Simulation summary

Within r²SCAN ΔSCF on r²SCAN+rVV10 geometries, a surface Ge atom (bonded to 3 Ge, and to B of the adsorbate; 0.3 Å below the adsorbate-free surface's top heavy atom) beside reacted B2H6 (rearranged) on clean Ge(100)-p(2×2) surface with asymmetric dimers (surface coverage 0.78 nm⁻²) (remark: its lab check passed, but had no case like this; a 3p hole stands in for the 3d one; other products may be lower) is found to have a Ge 3d5/2 binding energy (referenced to the vacuum level of the adsorbate-free surface, calibrated to one measured line) of 33.59 eV, a binding energy offset of the germanium 3d5/2 photoemission peak from the substrate's own peak of -0.21 eV, a ΔBE_initial(Ge 3d5/2) vs. substrate peak of -0.32 eV and a final-state relaxation term in BE(Ge 3d5/2) − BE(substrate Ge 3d5/2) of 0.11 eV.